Computed values

Calculations on monoclinic Si2SeS3 (C2, #5) with r²SCAN yield a net spin moment of 0.00 μB/atom.

Calculations on monoclinic Ca8Ni15SiO24(O2)7(OH) (Pm, #6) with r²SCAN+U (remark: the magnetic order is undecided) yield a net spin moment of 0.01 μB/atom.

Calculations on rhombohedral Nb3C2 (R-3c, #167) with r²SCAN yield a net spin moment of 0.00 μB/atom.

Calculations on tetragonal HfMo2O8 (P4/nnc, #126) with r²SCAN yield a net spin moment of 0.00 μB/atom.